- GaAs/In0.375Ga0.625As0.25P0.75 heterostructure, pseudomorphic on GaAs(001): HSE06 + SOC ΔE_c (In0.375Ga0.625As0.25P0.75 relative to GaAs) 0.089 eV, ΔE_v (GaAs relative to In0.375Ga0.625As0.25P0.75) 0.304 eV, computed band gap E_g of GaAs 1.304 eV, computed band gap E_g of In0.375Ga0.625As0.25P0.75 1.698 eV
- Ga0.1875Al0.8125Sb/AlSb heterostructure, pseudomorphic on InAs0.8125Sb0.1875(001): HSE06 + SOC ΔE_c (AlSb relative to Ga0.1875Al0.8125Sb) 0.016 eV, ΔE_v (Ga0.1875Al0.8125Sb relative to AlSb) 0.097 eV, computed band gap E_g of Ga0.1875Al0.8125Sb 1.423 eV, computed band gap E_g of AlSb 1.536 eV
- BaCu on an amorphous ZrO2 substrate: r2SCAN with HSE06 band edges (remark: a learned potential made the glass; doubtful) barrier height Φ_Bp 4.344 eV
- tetragonal HgCdTe2(001) [zincblende (100)] with a cubic CdTe(100) overlayer: r2SCAN+rVV10 with HSE06 band edges ΔE_v (CdTe relative to HgCdTe2) -0.21 eV, ΔE_c (CdTe relative to HgCdTe2) 0.65 eV